DFT results

* Ba₄P₂S (I4₁/amd), neutral P interstitial, relative to the pure elements, supercell of 28 atoms: r²SCAN (remark: doubtful) defect formation energy 0.25 eV
* HfTiMoNi intermetallic, thin film exposing the (110) face, thickness ≈ 9 Å, Pt substituted for the outermost Ni: HSE density of states within about 0.2 eV of the Fermi level 0.538 states/eV per atom
* ordered Ta₀.₅Nb₀.₅C (P31m), neutral Nb on the Ta site (3-fold site), relative to the pure elements, supercell of 36 atoms: r²SCAN defect formation energy -0.11 eV
* IrNi4, (100) film, about 8 Å thick ({310} on the underlying cubic axes), with Pt for the outermost Ni: HISS net moment 0.94 μB/atom
* SrScCuSSe₂(110) slab (Cmcm), 7.5 Å thick film: HSE theoretical smallest direct gap 2.533 eV
* chalcopyrite CdSnAs₂, As-site O, doped with 25% oxygen: HSE theoretical gap between filled and empty levels 0.000 eV
* ZnGaNS (Pmc2₁): GGA-PBEsol volume 14.9 Å³/atom
* Gd₂Ni₈SiGe (Immm): MACE-MPA-0 (machine-learned potential) bulk modulus 151 GPa
* LiVTiSe₄ (lithium vanadium titanium selenide) (Cm), (010) slab, 6.9 Å thick film: PBEsol+DMFT largest lasting moment of a d shell in the paramagnet 2.289 μB, largest instantaneous moment of a d shell 2.657 μB
* Ba₃Zn₄Ga₂ intermetallic (C2/m), neutral Zn-site vacancy (next to 2 Ga and 1 Zn), 27 atoms per supercell: GGA-PBEsol density of states within about 0.4 eV of the Fermi level 0.884 states/eV per atom
* Li₃LaAs₂ (lithium lanthanum arsenide), thin film exposing the (101̄0) face, ca. 11 Å thick: HSEsol theoretical smallest direct gap 0.867 eV
* CaMgSn₂O₆ (calcium magnesium tin oxide) (R3): LDA (remark: doubtful: it includes the strain energy of another functional's geometry) energy of formation -2.52 eV/atom
* U₃As₄ (uranium arsenide) (I4̄3d), neutral U-site vacancy, 28 atoms per supercell: GGA-PBEsol density of states within about 0.4 eV of the Fermi level 1.958 states/eV per atom, spin polarisation near the Fermi level 69.90 %, net spin moment of the cell 17.93 μB, largest spin moment on one atom 1.591 μB
* GdSi, (010) film, about 8 Å thick, with Ti for the outermost Gd: HISS density of states within about 0.2 eV of the Fermi level 0.203 states/eV per atom, spin polarisation near the Fermi level 61.11 %, largest spin moment on one atom 7.248 μB
* Y3CuAl5 (P-62m), (10-10) surface, 18.1 Å film: vdW-DF3-opt1 work function 3.47 eV
* AsSeCl (C2/m), two-dimensional structure, 1 ML: HSE06+D3 mean electron mass 0.48 m_e
* monoclinic ZrO₂ (P2₁/c), Zr-site Mn, 1 of 8 replaced: HSE substitution energy 6.98 eV
* Ti₆Ga₂C (titanium gallium carbide) (Fm3̄m), Ga-site Zn, 1 of 8 replaced: r²SCAN density of states within about 0.4 eV of the Fermi level 0.885 states/eV per atom, spin polarisation near the Fermi level -8.57 %, net spin moment of the cell 13.24 μB, largest spin moment on one atom 0.338 μB
* BaCuBi intermetallic (P6̄m2), Cu-site Cd, 1 of 8 replaced: PET-MAD-S 1.6 (machine-learned potential) substitution energy 0.01 eV
* Hf₅Fe₄Pd intermetallic (P4/mmm), (101) slab, 9.1 Å thick film: r²SCAN work function 3.93 eV
* Pt2Pd3Zn2, (100) film, about 13 Å thick (on the ordered crystal's own axes), with Au for the outermost Pd: HSE work function 4.87 eV
* Na₂PtTe₂ (sodium platinum telluride) (Cmc2₁): r²SCAN volume 27.5 Å³/atom
* delafossite PdCoO₂ (R3̄m): TASK density of states within about 0.4 eV of the Fermi level 0.192 states/eV per atom
* Li₂OsCl₆ (lithium osmium chloride) (R3̄): rVV10 density of states within about 0.2 eV of the Fermi level 0.635 states/eV per atom, spin polarisation near the Fermi level -99.97 %, shear modulus (Hill average) 11.48 GPa, Young's modulus (Hill average) 29.24 GPa, elastic constant C11 50.99 GPa, elastic constant C12 15.63 GPa